{"compound": "Si", "system": "substitutional Te adjacent to substitutional Ge, charge +1, spin 1/2, about C3v symmetry, nucleus: Si with 4 Si at 2.35 to 2.36 Å, 5.73 Å from the atom with the most spin, mean of 3 alike", "method": "r2SCAN on HSE06 geometries", "remark": "probably depends on the cell's size; sensitive to the k-mesh; the isotropic part lacks core polarization", "isotropic ²⁹Si hyperfine parameter A_iso [MHz]": -17.4, "anisotropic HF interaction constant b for ²⁹Si (defined by A∥ = a + 2b) [MHz]": -0.31}
{"compound": "4H-SiC", "system": "substitutional Nb on the Si site, 4H polytype, charge 0, spin 1/2, on the quasi-cubic site of Si, about C1 symmetry, nucleus: Si with 4 C at 1.86 to 1.89 Å, 3.21 Å from the atom with the most spin", "method": "PBEsol on HSE06 geometries", "remark": "not fully relaxed; the isotropic part lacks core polarization", "isotropic ²⁹Si hyperfine parameter A_iso [MHz]": -57.1, "anisotropic HF interaction constant b for ²⁹Si (defined by A∥ = a + 2b) [MHz]": -2.27}
{"compound": "zinc-blende SiGe", "space_group": "F-43m", "system": "Ni on Si's site, an ordered alloy, charge +1, spin 1/2, about C3v symmetry, nucleus: Si with 4 Ge at 2.40 Å, 7.86 Å from the atom with the most spin, mean of 3 alike", "method": "PBEsol on HSE06 geometries", "remark": "sensitive to the k-mesh; rough, as it's sensitive to the k-mesh; the isotropic part lacks core polarization", "isotropic ²⁹Si hyperfine parameter A_iso [MHz]": -2.76, "anisotropic HF interaction constant b for ²⁹Si (defined by A∥ = a + 2b) [MHz]": -1.23}